Simulation summary

monoclinic YTaO$_{4}$ (001) covered by hexagonal Re (10$\bar{1}$1); r2SCAN+rVV10 (remark: this method failed a lab check: work of separation); work of interfacial separation: 1.90 J/m2
monoclinic Lu$_{2}$Si$_{2}$O$_{7}$ (110) covered by tetragonal IrO$_{2}$ (110); r2SCAN+rVV10 (remark: this method failed a lab check: work of separation); work of interfacial separation: 1.32 J/m2